Calculated properties

gamma-F₂Sn (P4₁2₁2, #92)
functional: a symmetry test for polarity (on r2SCAN+rVV10's structure)
ideal polarisation reversal field: 0.0 MV/cm

orthorhombic Al₄CrH₅O₁₀ (Cmc2₁, #36)
functional: a switching path (energies and Berry phases in r2SCAN+rVV10)
ideal polarisation reversal field: 43.1 MV/cm

rhombohedral AlF₆Li₃ (R3, #146)
functional: a switching path
ideal polarisation reversal field: 29.8 MV/cm

orthorhombic F₆Na₃Y (Pna2₁, #33)
functional: a switching path (energies and Berry phases in r2SCAN)
ideal polarisation reversal field: 22.7 MV/cm